First-principles data

harmonic transition-state theory on RPBE//rev-vdW-DF2 predicts that the reaction IrCp(CO)2* → Ir(CO)2* + (Cp)* on Ir(211) precovered with 7.7 O per nm² (periodic surface cell of 1.82 square nanometres) (remark: an adsorbed state may be short-lived; the barrier may be too high, as the path starts above the reactants' lowest state; no saddle was found on the path; may be too fast, as any rise to the separated fragments isn't counted; the reactant is unbound in this method, so this means little) has a 200 °C forward rate constant, log10(k/s⁻¹) of 9.8, a 300 °C forward rate constant, log10(k/s⁻¹) of 10.6 and a 400 °C forward rate constant, log10(k/s⁻¹) of 11.1.
hybrid DFT (HSE06) gives aluminum-site palladium (Pd_Al) in AlN (charge state +2, total spin 1/2, point group approx. Cs) a N↑ − N↓ summed over all Al atoms of 0.03 electrons, a N↑ − N↓ summed over all N atoms of 0.64 electrons and a N↑ − N↓ summed over all Pd atoms of 0.33 electrons.
PBEsol on HSE06 geometries gives gallium-site molybdenum (Mo_Ga) in GaN (charge +1, spin 1, about C3v symmetry, nucleus: Ga with 4 N at 1.93 to 1.99 Å, 3.17 Å from the atom with the most spin, mean of 3 alike) a ⁶⁹Ga quadrupole coupling constant of 16.0 MHz and a spin density integrated over the atom's Voronoi cell of 0.014 electrons.
r²SCAN+rVV10 predicts that a short-circuited Rh(111)/Hf0.5Zr0.5O2(111)/Rh(111) capacitor with the film in the ferroelectric Pca2_1 phase (6 cation planes thick, ordered alloy, fcc Rh strained to fit the film, abrupt single-domain model, polarization counted from cubic fluorite, with 1/2 O removed and 1/2 F added for each outermost cation at its top interface, polarized away from the top interface) (remark: not checked against measurements) has an out-of-plane zero-field polarization of the structure at the film center, relative to cubic fluorite of 35.3 μC cm⁻², a D at the film center of 36.7 μC cm⁻², an out-of-plane lattice strain in the center of the film relative to bulk under the same in-plane strain of -0.1 % and an average out-of-plane polar off-centering of cations relative to anions in the bulk of 0.17 Å.